| Compound | Symmetry | Theory | Mean atoms-in-molecules (AIM) charge on Lu [e] | Mean atoms-in-molecules (AIM) charge on Ru [e] |
|---|---|---|---|---|
| Lu3Ru | Pnma | r²SCAN | 0.97 | -2.91 |